Computed values

haidingerite (CaHAsO4·H2O), silicon-for-arsenic substitution | HSE06 | (0/−) acceptor level above the valence band 1.45 eV | (0/−) acceptor level below the conduction band 4.83 eV
orthorhombic SiSr2, (100) slab, top layer Sr, then Sr and 2 Si, from the bulk band edges | HSE06 | valence band maximum below the vacuum level 2.3 eV
β-Ga2O3 (C2/m), lithium–sulfur defect pair (Li_{Ga}–S_{O}) | HSE06 | (2+/0) transition level above the valence band 2.44 eV | (2+/0) transition level below the conduction band 1.74 eV | (0/2−) transition level above the valence band 2.54 eV | (0/2−) transition level below the conduction band 1.65 eV
BeMgO2 (Pna21), lithium-for-magnesium substitution, in the growth that favours it most | r²SCAN with HSE06 band edges (remark: further charges may be stable) | defect formation enthalpy with the Fermi energy at midgap -0.74 eV